Calculated properties

When HfFeGa5 (P4/mmm) (-1.2% uniaxial strain along [100]) is calculated with PBEsol, the cell volume per atom is 15.4 Å³ per atom.
When Mg2NbZn3 (P4/mmm) is calculated with PBEsol, the cell volume per atom is 16.3 Å³ per atom.